Relaxed structures from a DFT study of an adlayer of Cp on Al-terminated D023-ZrAl3(110)

They can include metastable forms and reference structures, such as a clean host or a free molecule. Learned potentials proposed many of the starting structures, and made any amorphous part.

A slab (Al110C25H25Zr30), relaxed in rev-vdW-DF2 with the first 80 atoms held:
190
Lattice="16.5987 0 0 -7.5872 14.7631 0 0 0 27.5" pbc="T T F"
Al 8.299 0 6
Al 15.389 0.738 6
Al 5.881 1.476 6
Al 12.971 2.215 6
Al 3.462 2.953 6
Al 10.552 3.691 6
Al 1.044 4.429 6
Al 8.134 5.167 6
Al -1.375 5.905 6
Al 5.715 6.643 6
Al -3.794 7.382 6
Al 3.296 8.12 6
Al 10.386 8.858 6
Al 0.878 9.596 6
Al 7.968 10.334 6
Al -1.541 11.072 6
Al 5.549 11.81 6
Al -3.959 12.549 6
Al 3.131 13.287 6
Al -6.378 14.025 6
Al 3.546 0.37 7.417
Zr 10.692 1.2 7.417
Zr 1.07 1.753 7.417
Al 8.216 2.583 7.417
Al -1.292 3.323 7.417
Zr 5.854 4.153 7.417
Zr 12.831 4.705 7.417
Al 3.379 5.535 7.417
Al 10.47 6.275 7.417
Zr 1.017 7.105 7.417
Zr 7.994 7.658 7.417
Al -1.458 8.488 7.417
Al 5.633 9.228 7.417
Zr -3.82 10.058 7.417
Zr 3.157 10.611 7.417
Al 10.303 11.441 7.417
Al 0.796 12.181 7.417
Zr 7.942 13.011 7.417
Zr -1.68 13.563 7.417
Al 5.466 14.393 7.417
Al 8.299 0 8.834
Al 15.389 0.738 8.834
Al 5.881 1.476 8.834
Al 12.971 2.215 8.834
Al 3.462 2.953 8.834
Al 10.552 3.691 8.834
Al 1.044 4.429 8.834
Al 8.134 5.167 8.834
Al -1.375 5.905 8.834
Al 5.715 6.643 8.834
Al -3.794 7.382 8.834
Al 3.296 8.12 8.834
Al 10.386 8.858 8.834
Al 0.878 9.596 8.834
Al 7.968 10.334 8.834
Al -1.541 11.072 8.834
Al 5.549 11.81 8.834
Al -3.959 12.549 8.834
Al 3.131 13.287 8.834
Al -6.378 14.025 8.834
Zr 3.488 0.276 10.25
Al 10.634 1.106 10.25
Al 1.127 1.846 10.25
Zr 8.273 2.676 10.25
Zr -1.349 3.229 10.25
Al 5.797 4.059 10.25
Al 12.889 4.799 10.25
Zr 3.436 5.629 10.25
Zr 10.413 6.182 10.25
Al 0.96 7.012 10.25
Al 8.051 7.752 10.25
Zr -1.401 8.582 10.25
Zr 5.576 9.134 10.25
Al -3.877 9.964 10.25
Al 3.214 10.704 10.25
Zr 10.36 11.534 10.25
Zr 0.738 12.087 10.25
Al 7.885 12.917 10.25
Al -1.623 13.657 10.25
Zr 5.523 14.487 10.25
Al 8.299 0.003 11.578
Al 5.873 1.474 11.583
Al 3.463 2.953 11.586
Al 1.046 4.428 11.587
Al -1.375 5.906 11.587
Al -3.796 7.383 11.586
Al 10.387 8.852 11.582
Al 7.971 10.334 11.578
Al 5.551 11.809 11.58
Al 3.13 13.287 11.579
Al 15.382 0.745 11.704
Al 12.979 2.211 11.703
Al 10.543 3.697 11.699
Al 8.143 5.162 11.699
Al 5.705 6.648 11.699
Al 3.304 8.112 11.699
Al 0.869 9.601 11.705
Al -1.533 11.068 11.701
Al -3.968 12.554 11.699
Al -6.369 14.02 11.697
Zr 10.686 1.19 13.04
Zr 1.077 1.757 13.046
Zr 5.846 4.143 13.043
Zr 12.834 4.715 13.043
Zr 1.014 7.099 13.047
Zr 8.002 7.667 13.043
Zr -3.82 10.046 13.043
Zr 3.166 10.62 13.036
Zr 7.933 12.999 13.038
Zr -1.676 13.575 13.043
Al 3.434 5.627 13.338
Al 10.411 6.183 13.339
Al 3.487 0.27 13.35
Al 8.291 2.703 13.421
Al -1.361 3.21 13.373
Al -1.385 8.601 13.384
Al 5.558 9.105 13.427
Al 10.372 11.553 13.401
Al 0.722 12.054 13.437
Al 5.548 14.527 13.461
Al 5.891 1.474 14.225
Al 3.465 2.949 14.232
Al 1.038 4.423 14.232
Al -1.377 5.906 14.23
Al -3.791 7.386 14.23
Al 10.383 8.865 14.223
Al 7.962 10.337 14.215
Al 5.547 11.814 14.217
Al 3.134 13.286 14.215
Al 0.719 14.761 14.214
Al 15.444 0.723 14.638
Al 12.929 2.256 14.635
Al 10.587 3.689 14.601
Al 8.099 5.203 14.601
Al 5.745 6.603 14.601
Al 3.26 8.123 14.606
Al 0.924 9.571 14.639
Al -1.584 11.101 14.623
Al -3.927 12.527 14.599
Al -6.407 14.046 14.593
H -1.466 3.14 16.687
C 10.132 4.222 16.721
C 8.959 5.095 16.729
C 4.859 6.685 16.725
C 3.69 7.563 16.724
C -4.433 13.049 16.727
C -5.663 13.846 16.73
C 14.584 2.204 16.785
H 4.789 5.6 16.816
H 9.026 6.178 16.84
H -1.549 9.079 16.771
C 0.584 9.804 16.817
C -0.851 9.915 16.805
H 1.922 0.16 16.906
C 15.16 0.904 16.875
C 13.172 2.07 16.888
H 11.134 4.609 16.924
H 2.684 7.184 16.916
C -1.182 11.283 16.945
H -3.456 13.491 16.936
C -4.819 11.71 17.039
C 9.871 12.952 17.036
C 12.89 0.677 17.139
H 16.212 0.737 17.108
H 10.284 2.024 17.149
C 9.665 2.915 17.069
H 12.506 2.903 17.112
C 7.843 4.283 17.064
C 5.978 7.488 17.069
H 1.091 8.88 17.102
C 4.163 8.863 17.089
H -4.152 10.852 17.11
C 1.096 11.134 17.064
H 2.149 11.404 17.124
H -2.179 11.666 17.147
C 0.038 12.02 17.116
H 8.821 13.22 17.121
C 6.494 14.742 17.135
H 11.897 0.244 17.247
C 8.277 2.951 17.224
H 6.817 4.627 17.179
H 7.002 7.137 17.184
C 5.551 8.82 17.245
H 3.544 9.752 17.186
C 10.387 11.652 17.174
H 0.108 13.101 17.22
H 6.596 13.663 17.24
H 9.8 10.749 17.334
H 7.633 2.094 17.411
H 6.198 9.673 17.443

A slab (Al110C25H25Zr30), relaxed in rev-vdW-DF2 with the first 80 atoms held:
190
Lattice="16.5987 0 0 -7.5872 14.7631 0 0 0 27.5" pbc="T T F"
Al 8.299 0 6
Al 15.389 0.738 6
Al 5.881 1.476 6
Al 12.971 2.215 6
Al 3.462 2.953 6
Al 10.552 3.691 6
Al 1.044 4.429 6
Al 8.134 5.167 6
Al -1.375 5.905 6
Al 5.715 6.643 6
Al -3.794 7.382 6
Al 3.296 8.12 6
Al 10.386 8.858 6
Al 0.878 9.596 6
Al 7.968 10.334 6
Al -1.541 11.072 6
Al 5.549 11.81 6
Al -3.959 12.549 6
Al 3.131 13.287 6
Al -6.378 14.025 6
Al 3.546 0.37 7.417
Zr 10.692 1.2 7.417
Zr 1.07 1.753 7.417
Al 8.216 2.583 7.417
Al -1.292 3.323 7.417
Zr 5.854 4.153 7.417
Zr 12.831 4.705 7.417
Al 3.379 5.535 7.417
Al 10.47 6.275 7.417
Zr 1.017 7.105 7.417
Zr 7.994 7.658 7.417
Al -1.458 8.488 7.417
Al 5.633 9.228 7.417
Zr -3.82 10.058 7.417
Zr 3.157 10.611 7.417
Al 10.303 11.441 7.417
Al 0.796 12.181 7.417
Zr 7.942 13.011 7.417
Zr -1.68 13.563 7.417
Al 5.466 14.393 7.417
Al 8.299 0 8.834
Al 15.389 0.738 8.834
Al 5.881 1.476 8.834
Al 12.971 2.215 8.834
Al 3.462 2.953 8.834
Al 10.552 3.691 8.834
Al 1.044 4.429 8.834
Al 8.134 5.167 8.834
Al -1.375 5.905 8.834
Al 5.715 6.643 8.834
Al -3.794 7.382 8.834
Al 3.296 8.12 8.834
Al 10.386 8.858 8.834
Al 0.878 9.596 8.834
Al 7.968 10.334 8.834
Al -1.541 11.072 8.834
Al 5.549 11.81 8.834
Al -3.959 12.549 8.834
Al 3.131 13.287 8.834
Al -6.378 14.025 8.834
Zr 3.488 0.276 10.25
Al 10.634 1.106 10.25
Al 1.127 1.846 10.25
Zr 8.273 2.676 10.25
Zr -1.349 3.229 10.25
Al 5.797 4.059 10.25
Al 12.889 4.799 10.25
Zr 3.436 5.629 10.25
Zr 10.413 6.182 10.25
Al 0.96 7.012 10.25
Al 8.051 7.752 10.25
Zr -1.401 8.582 10.25
Zr 5.576 9.134 10.25
Al -3.877 9.964 10.25
Al 3.214 10.704 10.25
Zr 10.36 11.534 10.25
Zr 0.738 12.087 10.25
Al 7.885 12.917 10.25
Al -1.623 13.657 10.25
Zr 5.523 14.487 10.25
Al 8.299 0.005 11.583
Al 5.889 1.477 11.585
Al 3.461 2.953 11.578
Al 1.035 4.427 11.583
Al -1.375 5.906 11.587
Al -3.786 7.384 11.582
Al 10.386 8.864 11.583
Al 7.966 10.335 11.588
Al 5.551 11.805 11.582
Al 3.131 13.286 11.577
Al 15.379 0.745 11.7
Al 12.979 2.211 11.698
Al 10.543 3.696 11.699
Al 8.143 5.162 11.703
Al 5.706 6.649 11.703
Al 3.306 8.115 11.699
Al 0.869 9.6 11.699
Al -1.531 11.066 11.699
Al -3.967 12.553 11.704
Al -6.37 14.022 11.703
Zr 10.681 1.191 13.043
Zr 1.07 1.765 13.044
Zr 5.854 4.142 13.042
Zr 12.839 4.715 13.046
Zr 1.012 7.095 13.044
Zr 7.996 7.669 13.042
Zr -3.822 10.05 13.044
Zr 3.168 10.619 13.044
Zr 7.94 13.002 13.04
Zr -1.674 13.572 13.039
Al 8.273 2.678 13.345
Al -1.351 3.226 13.349
Al -1.399 8.582 13.34
Al 5.576 9.133 13.345
Al 3.46 5.658 13.428
Al 10.392 6.154 13.427
Al 10.376 11.553 13.377
Al 0.724 12.058 13.42
Al 5.537 14.515 13.414
Al 3.462 0.238 13.454
Al 5.87 1.471 14.226
Al 3.464 2.949 14.214
Al 1.054 4.428 14.225
Al -1.373 5.905 14.233
Al 12.797 7.381 14.224
Al 10.389 8.857 14.222
Al 7.973 10.34 14.233
Al 5.551 11.821 14.222
Al 3.13 13.287 14.214
Al 0.709 14.754 14.225
Al 15.418 0.725 14.608
Al 12.932 2.248 14.599
Al 10.584 3.661 14.6
Al 8.089 5.174 14.617
Al 5.762 6.64 14.618
Al 3.265 8.151 14.602
Al 0.913 9.558 14.601
Al -1.573 11.079 14.602
Al -3.913 12.517 14.637
Al -6.433 14.041 14.634
C 14.948 1.166 16.73
C 13.829 2.109 16.743
C 9.672 3.785 16.741
C 8.541 4.714 16.735
C 5.315 7.091 16.736
C 4.196 8.033 16.744
C 0.061 9.674 16.729
C -1.118 10.54 16.724
H 10.415 11.739 16.722
H 9.56 2.704 16.83
H 13.955 3.188 16.84
H 0 8.591 16.842
H 4.319 9.114 16.825
C -5.597 12.654 16.798
H -2.118 10.149 16.925
C -4.176 12.732 16.871
C -6.115 13.976 16.887
C 12.662 1.366 17.047
H -0.634 1.485 16.98
H 7.529 4.384 16.983
H 6.33 7.408 16.986
C 2.588 0.099 17.112
C 10.829 4.542 17.052
C 4.762 5.811 17.075
C 9.078 5.999 17.074
C 3.03 7.292 17.055
C 1.173 10.493 17.062
C -0.659 11.849 17.071
H -3.545 11.877 17.114
H 7.36 13.711 17.119
C -3.837 14.117 17.107
H -7.154 14.204 17.12
C 6.806 14.647 17.056
C 13.011 0.004 17.196
H 2.518 1.182 17.206
H 11.659 1.771 17.163
H 11.838 4.151 17.163
H 5.325 4.882 17.152
C 3.381 5.93 17.215
C 10.461 5.898 17.213
H 8.504 6.922 17.153
H 2.028 7.699 17.173
H 2.203 10.157 17.17
C 0.731 11.822 17.223
H -1.284 12.736 17.155
H -2.826 14.512 17.197
H 2.682 5.115 17.393
H 11.149 6.723 17.39
H 1.369 12.685 17.408
H 4.726 13.949 17.363

A slab (Al110C30H30Zr30), relaxed in rev-vdW-DF2 with the first 80 atoms held:
200
Lattice="16.5987 0 0 -7.5872 14.7631 0 0 0 27.5" pbc="T T F"
Al 8.299 0 6
Al 15.389 0.738 6
Al 5.881 1.476 6
Al 12.971 2.215 6
Al 3.462 2.953 6
Al 10.552 3.691 6
Al 1.044 4.429 6
Al 8.134 5.167 6
Al -1.375 5.905 6
Al 5.715 6.643 6
Al -3.794 7.382 6
Al 3.296 8.12 6
Al 10.386 8.858 6
Al 0.878 9.596 6
Al 7.968 10.334 6
Al -1.541 11.072 6
Al 5.549 11.81 6
Al -3.959 12.549 6
Al 3.131 13.287 6
Al -6.378 14.025 6
Al 3.546 0.37 7.417
Zr 10.692 1.2 7.417
Zr 1.07 1.753 7.417
Al 8.216 2.583 7.417
Al -1.292 3.323 7.417
Zr 5.854 4.153 7.417
Zr 12.831 4.705 7.417
Al 3.379 5.535 7.417
Al 10.47 6.275 7.417
Zr 1.017 7.105 7.417
Zr 7.994 7.658 7.417
Al -1.458 8.488 7.417
Al 5.633 9.228 7.417
Zr -3.82 10.058 7.417
Zr 3.157 10.611 7.417
Al 10.303 11.441 7.417
Al 0.796 12.181 7.417
Zr 7.942 13.011 7.417
Zr -1.68 13.563 7.417
Al 5.466 14.393 7.417
Al 8.299 0 8.834
Al 15.389 0.738 8.834
Al 5.881 1.476 8.834
Al 12.971 2.215 8.834
Al 3.462 2.953 8.834
Al 10.552 3.691 8.834
Al 1.044 4.429 8.834
Al 8.134 5.167 8.834
Al -1.375 5.905 8.834
Al 5.715 6.643 8.834
Al -3.794 7.382 8.834
Al 3.296 8.12 8.834
Al 10.386 8.858 8.834
Al 0.878 9.596 8.834
Al 7.968 10.334 8.834
Al -1.541 11.072 8.834
Al 5.549 11.81 8.834
Al -3.959 12.549 8.834
Al 3.131 13.287 8.834
Al -6.378 14.025 8.834
Zr 3.488 0.276 10.25
Al 10.634 1.106 10.25
Al 1.127 1.846 10.25
Zr 8.273 2.676 10.25
Zr -1.349 3.229 10.25
Al 5.797 4.059 10.25
Al 12.889 4.799 10.25
Zr 3.436 5.629 10.25
Zr 10.413 6.182 10.25
Al 0.96 7.012 10.25
Al 8.051 7.752 10.25
Zr -1.401 8.582 10.25
Zr 5.576 9.134 10.25
Al -3.877 9.964 10.25
Al 3.214 10.704 10.25
Zr 10.36 11.534 10.25
Zr 0.738 12.087 10.25
Al 7.885 12.917 10.25
Al -1.623 13.657 10.25
Zr 5.523 14.487 10.25
Al 5.879 1.475 11.569
Al 3.461 2.954 11.569
Al 1.04 4.426 11.579
Al -1.372 5.896 11.584
Al 12.802 7.383 11.582
Al 10.381 8.866 11.615
Al 7.977 10.335 11.63
Al 5.551 11.809 11.571
Al 3.125 13.284 11.582
Al 0.713 14.756 11.579
Al 15.382 0.741 11.696
Al 12.98 2.21 11.698
Al 10.544 3.695 11.704
Al 8.142 5.165 11.7
Al 5.71 6.649 11.697
Al 3.307 8.112 11.7
Al 0.871 9.601 11.704
Al -1.538 11.066 11.701
Al -3.971 12.554 11.699
Al -6.369 14.017 11.698
Zr 10.688 1.183 13.033
Zr 1.073 1.763 13.037
Zr 5.847 4.133 13.021
Zr 12.834 4.708 13.049
Zr 1.006 7.093 13.036
Zr 7.998 7.662 13.04
Zr -3.829 10.054 13.044
Zr 3.162 10.611 13.048
Zr 7.936 13.005 13.034
Zr -1.669 13.57 13.027
Al -1.349 3.23 13.337
Al 10.342 11.511 13.321
Al 3.475 0.251 13.387
Al 8.293 2.702 13.427
Al 3.447 5.641 13.381
Al 10.396 6.162 13.408
Al 5.587 9.132 13.384
Al 0.732 12.068 13.365
Al 5.541 14.513 13.423
Al -1.382 8.623 13.463
Al 8.298 0 14.217
Al 5.886 1.474 14.2
Al 3.467 2.95 14.201
Al 1.047 4.43 14.219
Al -1.381 5.919 14.228
Al -3.794 7.391 14.218
Al 5.548 11.822 14.203
Al 3.135 13.283 14.223
Al 10.364 8.837 14.365
Al 7.964 10.323 14.41
Al 15.444 0.718 14.599
Al 12.953 2.238 14.605
Al 10.595 3.645 14.633
Al 8.084 5.189 14.624
Al 5.752 6.619 14.592
Al 3.26 8.128 14.597
Al 0.928 9.575 14.638
Al -1.583 11.121 14.632
Al -3.928 12.532 14.602
Al -6.426 14.033 14.6
H 10.814 10.677 16.331
C 9.94 10.067 16.54
C 8.572 10.533 16.564
H 8.282 11.585 16.596
C 14.958 1.514 16.726
C 13.611 2.082 16.72
C 5.169 6.999 16.717
C 3.969 7.845 16.737
H 0.654 11.975 16.68
C -4.433 12.924 16.734
H -0.736 2.119 16.794
C 9.625 4.98 16.802
H 10.136 5.939 16.752
C 0.081 11.054 16.78
C -5.784 13.5 16.769
H 13.443 3.14 16.937
C 10.256 3.7 16.855
C 8.22 4.78 16.883
H 4.005 8.917 16.945
C 0.623 9.74 16.879
C -1.335 10.954 16.88
C 1.952 0.125 17.011
H 5.372 4.792 17.049
C 4.733 5.672 17.001
C 2.873 6.986 17.028
H 6.159 7.395 16.951
C 9.949 8.737 17.006
H 9.927 12.909 16.994
H -2.446 13.941 17.006
C -3.533 14.013 16.977
C 14.829 0.145 17.07
C 3.327 0.433 17.096
H 1.141 0.842 17.114
C 12.724 1.018 17.088
H 9.365 1.649 17.15
C 9.214 2.724 17.072
C 7.995 3.372 17.08
H 11.306 3.568 17.115
H 7.503 5.568 17.105
C 3.34 5.665 17.14
H 1.833 7.29 17.119
H 10.842 8.128 17.15
C -0.479 8.842 17.139
H 1.67 9.546 17.113
C 7.788 9.466 17.112
C -1.652 9.571 17.137
H -1.982 11.801 17.102
H -4.242 11.906 17.086
H 11.642 1.101 17.176
H 3.746 1.431 17.217
H 7.019 2.896 17.165
H -2.659 9.17 17.247
H 8.064 14.206 17.199
C 5.872 14.606 17.247
H 2.718 4.784 17.292
H -0.402 7.762 17.252
H 6.715 9.52 17.296
C 8.619 8.374 17.351
H 5.463 13.618 17.449
H 8.318 7.413 17.758

A slab (Al110C30H30Zr30), relaxed in rev-vdW-DF2 with the first 80 atoms held:
200
Lattice="16.5987 0 0 -7.5872 14.7631 0 0 0 27.5" pbc="T T F"
Al 8.299 0 6
Al 15.389 0.738 6
Al 5.881 1.476 6
Al 12.971 2.215 6
Al 3.462 2.953 6
Al 10.552 3.691 6
Al 1.044 4.429 6
Al 8.134 5.167 6
Al -1.375 5.905 6
Al 5.715 6.643 6
Al -3.794 7.382 6
Al 3.296 8.12 6
Al 10.386 8.858 6
Al 0.878 9.596 6
Al 7.968 10.334 6
Al -1.541 11.072 6
Al 5.549 11.81 6
Al -3.959 12.549 6
Al 3.131 13.287 6
Al -6.378 14.025 6
Al 3.546 0.37 7.417
Zr 10.692 1.2 7.417
Zr 1.07 1.753 7.417
Al 8.216 2.583 7.417
Al -1.292 3.323 7.417
Zr 5.854 4.153 7.417
Zr 12.831 4.705 7.417
Al 3.379 5.535 7.417
Al 10.47 6.275 7.417
Zr 1.017 7.105 7.417
Zr 7.994 7.658 7.417
Al -1.458 8.488 7.417
Al 5.633 9.228 7.417
Zr -3.82 10.058 7.417
Zr 3.157 10.611 7.417
Al 10.303 11.441 7.417
Al 0.796 12.181 7.417
Zr 7.942 13.011 7.417
Zr -1.68 13.563 7.417
Al 5.466 14.393 7.417
Al 8.299 0 8.834
Al 15.389 0.738 8.834
Al 5.881 1.476 8.834
Al 12.971 2.215 8.834
Al 3.462 2.953 8.834
Al 10.552 3.691 8.834
Al 1.044 4.429 8.834
Al 8.134 5.167 8.834
Al -1.375 5.905 8.834
Al 5.715 6.643 8.834
Al -3.794 7.382 8.834
Al 3.296 8.12 8.834
Al 10.386 8.858 8.834
Al 0.878 9.596 8.834
Al 7.968 10.334 8.834
Al -1.541 11.072 8.834
Al 5.549 11.81 8.834
Al -3.959 12.549 8.834
Al 3.131 13.287 8.834
Al -6.378 14.025 8.834
Zr 3.488 0.276 10.25
Al 10.634 1.106 10.25
Al 1.127 1.846 10.25
Zr 8.273 2.676 10.25
Zr -1.349 3.229 10.25
Al 5.797 4.059 10.25
Al 12.889 4.799 10.25
Zr 3.436 5.629 10.25
Zr 10.413 6.182 10.25
Al 0.96 7.012 10.25
Al 8.051 7.752 10.25
Zr -1.401 8.582 10.25
Zr 5.576 9.134 10.25
Al -3.877 9.964 10.25
Al 3.214 10.704 10.25
Zr 10.36 11.534 10.25
Zr 0.738 12.087 10.25
Al 7.885 12.917 10.25
Al -1.623 13.657 10.25
Zr 5.523 14.487 10.25
Al 5.874 1.474 11.579
Al 3.462 2.946 11.582
Al 1.042 4.43 11.571
Al -1.378 5.913 11.631
Al -3.783 7.38 11.614
Al 10.389 8.856 11.582
Al 7.959 10.333 11.584
Al 5.548 11.806 11.58
Al 3.132 13.286 11.57
Al 0.712 14.761 11.57
Al 15.379 0.744 11.7
Al 12.979 2.212 11.698
Al 10.547 3.697 11.699
Al 8.142 5.161 11.704
Al 5.708 6.649 11.698
Al 3.303 8.114 11.696
Al 0.867 9.6 11.698
Al -1.53 11.063 11.7
Al -3.966 12.548 11.7
Al -6.37 14.02 11.704
Zr 10.679 1.185 13.022
Zr 1.069 1.757 13.047
Zr 5.842 4.142 13.033
Zr 12.834 4.71 13.039
Zr 1.016 7.097 13.034
Zr 7.997 7.661 13.047
Zr -3.819 10.046 13.044
Zr 3.165 10.618 13.036
Zr 7.936 12.996 13.037
Zr -1.679 13.575 13.029
Al -1.413 8.553 13.321
Al 5.579 9.136 13.334
Al 3.476 0.261 13.367
Al 8.287 2.706 13.426
Al -1.354 3.238 13.381
Al 3.453 5.657 13.426
Al 10.404 6.158 13.406
Al 0.723 12.062 13.388
Al 5.53 14.504 13.384
Al 10.388 11.57 13.46
Al 8.295 0.003 14.201
Al 5.883 1.475 14.217
Al 3.458 2.954 14.224
Al 1.056 4.432 14.202
Al 10.395 8.861 14.218
Al 7.983 10.336 14.228
Al 5.549 11.815 14.22
Al 3.127 13.289 14.202
Al -1.382 5.895 14.411
Al 12.797 7.35 14.364
Al 15.416 0.709 14.595
Al 12.934 2.239 14.595
Al 10.595 3.656 14.622
Al 8.074 5.184 14.633
Al 5.746 6.64 14.604
Al 3.257 8.159 14.599
Al 0.909 9.554 14.6
Al -1.569 11.091 14.602
Al -3.897 12.529 14.629
Al -6.417 14.06 14.64
H -2.352 8.583 16.327
C -2.503 7.529 16.54
C -1.472 6.518 16.566
H -0.403 6.734 16.604
H 3.532 0.062 16.691
C 14.844 1.263 16.738
C 13.521 1.897 16.714
H 10.366 5.792 16.747
C 5.319 7.172 16.719
C 4.186 8.096 16.724
C -0.987 10.799 16.734
C 8.301 4.915 16.844
C 9.73 4.911 16.798
H 4.298 9.179 16.791
C 0.157 9.877 16.766
C -4.661 13.924 16.784
H -0.83 1.815 16.921
C 10.168 3.563 16.892
H 6.335 7.517 16.923
C -4.174 12.596 16.903
C -6.087 13.88 16.857
C 12.575 0.867 17.005
H 13.386 2.952 16.96
C 12.902 6.94 17
H 0.052 8.817 16.995
C 1.312 10.661 17.011
C -0.45 12.104 16.982
H -1.026 13.029 17.015
C 7.044 14.652 17.031
H 11.495 0.997 17.05
C 9.002 2.741 17.087
H 6.852 3.212 17.147
H 11.191 3.262 17.108
C 7.884 3.551 17.07
C -2.074 5.337 17.112
H 7.723 5.801 17.112
C 4.794 5.892 17.093
C 3.038 7.343 17.076
H 11.956 7.464 17.142
H 2.327 10.283 17.111
H -1.975 10.485 17.082
C -5.306 11.737 17.141
C 0.937 12.019 17.1
H -3.137 12.346 17.117
C 10.146 12.507 17.124
H 7.818 13.897 17.132
C 5.661 14.414 17.147
H -6.689 14.757 17.101
H 9.006 1.656 17.177
H 5.375 4.976 17.184
H 2.033 7.742 17.206
H 9.129 12.13 17.224
H 1.621 12.858 17.223
H -1.544 4.404 17.298
C 13.175 5.588 17.346
C 3.412 5.992 17.256
H -5.26 10.656 17.256
H 5.197 13.441 17.301
H 2.731 5.169 17.464
H 12.451 4.886 17.751

A slab (Al110C30H30Zr30), relaxed in rev-vdW-DF2 with the first 80 atoms held:
200
Lattice="16.5987 0 0 -7.5872 14.7631 0 0 0 27.5" pbc="T T F"
Al 8.299 0 6
Al 15.389 0.738 6
Al 5.881 1.476 6
Al 12.971 2.215 6
Al 3.462 2.953 6
Al 10.552 3.691 6
Al 1.044 4.429 6
Al 8.134 5.167 6
Al -1.375 5.905 6
Al 5.715 6.643 6
Al -3.794 7.382 6
Al 3.296 8.12 6
Al 10.386 8.858 6
Al 0.878 9.596 6
Al 7.968 10.334 6
Al -1.541 11.072 6
Al 5.549 11.81 6
Al -3.959 12.549 6
Al 3.131 13.287 6
Al -6.378 14.025 6
Al 3.546 0.37 7.417
Zr 10.692 1.2 7.417
Zr 1.07 1.753 7.417
Al 8.216 2.583 7.417
Al -1.292 3.323 7.417
Zr 5.854 4.153 7.417
Zr 12.831 4.705 7.417
Al 3.379 5.535 7.417
Al 10.47 6.275 7.417
Zr 1.017 7.105 7.417
Zr 7.994 7.658 7.417
Al -1.458 8.488 7.417
Al 5.633 9.228 7.417
Zr -3.82 10.058 7.417
Zr 3.157 10.611 7.417
Al 10.303 11.441 7.417
Al 0.796 12.181 7.417
Zr 7.942 13.011 7.417
Zr -1.68 13.563 7.417
Al 5.466 14.393 7.417
Al 8.299 0 8.834
Al 15.389 0.738 8.834
Al 5.881 1.476 8.834
Al 12.971 2.215 8.834
Al 3.462 2.953 8.834
Al 10.552 3.691 8.834
Al 1.044 4.429 8.834
Al 8.134 5.167 8.834
Al -1.375 5.905 8.834
Al 5.715 6.643 8.834
Al -3.794 7.382 8.834
Al 3.296 8.12 8.834
Al 10.386 8.858 8.834
Al 0.878 9.596 8.834
Al 7.968 10.334 8.834
Al -1.541 11.072 8.834
Al 5.549 11.81 8.834
Al -3.959 12.549 8.834
Al 3.131 13.287 8.834
Al -6.378 14.025 8.834
Zr 3.488 0.276 10.25
Al 10.634 1.106 10.25
Al 1.127 1.846 10.25
Zr 8.273 2.676 10.25
Zr -1.349 3.229 10.25
Al 5.797 4.059 10.25
Al 12.889 4.799 10.25
Zr 3.436 5.629 10.25
Zr 10.413 6.182 10.25
Al 0.96 7.012 10.25
Al 8.051 7.752 10.25
Zr -1.401 8.582 10.25
Zr 5.576 9.134 10.25
Al -3.877 9.964 10.25
Al 3.214 10.704 10.25
Zr 10.36 11.534 10.25
Zr 0.738 12.087 10.25
Al 7.885 12.917 10.25
Al -1.623 13.657 10.25
Zr 5.523 14.487 10.25
Al 5.874 1.474 11.579
Al 3.461 2.953 11.586
Al 1.048 4.432 11.573
Al -1.378 5.912 11.629
Al -3.785 7.38 11.614
Al 10.391 8.852 11.585
Al 7.968 10.333 11.58
Al 5.544 11.813 11.576
Al 3.13 13.285 11.569
Al 0.714 14.76 11.57
Al 15.38 0.744 11.7
Al 12.98 2.211 11.7
Al 10.549 3.698 11.698
Al 8.143 5.162 11.702
Al 5.708 6.646 11.7
Al 3.301 8.113 11.7
Al 0.867 9.601 11.696
Al -1.531 11.064 11.7
Al -3.966 12.548 11.7
Al -6.37 14.021 11.705
Zr 10.679 1.187 13.025
Zr 5.845 4.141 13.031
Zr 12.838 4.711 13.039
Zr 1.013 7.099 13.029
Zr 7.997 7.662 13.046
Zr -3.82 10.047 13.045
Zr 3.165 10.617 13.037
Zr 7.934 12.993 13.035
Zr -1.678 13.577 13.028
Zr 1.069 1.756 13.05
Al 3.436 5.635 13.342
Al -1.413 8.557 13.325
Al 3.478 0.262 13.37
Al 8.292 2.712 13.438
Al -1.355 3.236 13.388
Al 10.416 6.174 13.376
Al 0.725 12.068 13.377
Al 5.53 14.5 13.379
Al 5.547 9.083 13.478
Al 10.384 11.569 13.459
Al 8.298 0.007 14.201
Al 5.887 1.476 14.218
Al 3.464 2.95 14.23
Al 1.05 4.435 14.205
Al 10.39 8.865 14.224
Al 7.968 10.329 14.218
Al 5.549 11.796 14.211
Al 3.131 13.286 14.2
Al -1.382 5.898 14.41
Al 12.805 7.354 14.366
Al 15.418 0.707 14.595
Al 12.933 2.234 14.6
Al 10.602 3.666 14.614
Al 8.097 5.203 14.619
Al 5.722 6.581 14.627
Al 3.223 8.123 14.633
Al 0.901 9.564 14.591
Al -1.573 11.096 14.601
Al -3.9 12.528 14.628
Al -6.415 14.059 14.64
H -2.379 8.572 16.368
H 3.259 5.796 16.619
C -1.449 6.525 16.559
H -0.386 6.768 16.585
C -2.505 7.511 16.562
H 3.504 0.068 16.697
C 14.841 1.214 16.743
C 13.518 1.85 16.718
C 9.879 4.877 16.746
H 10.607 5.679 16.665
C 3.91 6.66 16.748
C -0.976 10.811 16.738
C 8.453 5.054 16.785
C 5.335 6.627 16.828
C 0.212 9.943 16.753
C -4.677 13.922 16.787
H -0.836 1.764 16.942
C 10.153 3.503 16.94
C 3.49 8.003 16.921
C -4.174 12.6 16.902
C -6.103 13.86 16.857
C 12.57 0.816 16.995
H 11.489 0.941 17.032
H 13.385 2.901 16.98
H 5.885 5.711 17.039
H 8.005 6.016 17.039
C 12.922 6.886 17.031
H 0.16 8.885 17.015
H 2.369 10.472 17.041
C 1.331 10.789 16.977
C -0.501 12.14 16.968
H -1.117 13.038 17.007
C 7.038 14.601 17.022
H 11.141 3.087 17.127
C 7.885 3.761 17.093
C -2.016 5.319 17.09
C 5.771 7.968 17.148
H 2.461 8.291 17.132
H -1.949 10.455 17.088
C -5.295 11.726 17.136
C 0.892 12.123 17.064
H -3.135 12.36 17.116
C 10.147 12.481 17.12
H 7.811 13.843 17.118
C 5.656 14.362 17.129
H -6.715 14.728 17.107
C 8.906 2.829 17.158
H 6.822 3.546 17.189
H -1.465 4.393 17.25
H 11.966 7.385 17.191
C 4.664 8.794 17.192
H -5.234 10.645 17.247
H 9.136 12.09 17.218
H 1.536 12.996 17.171
H 8.787 1.757 17.307
C 13.23 5.535 17.347
H 6.808 8.282 17.264
H 4.678 9.872 17.347
H 5.19 13.388 17.273
H 12.527 4.807 17.745
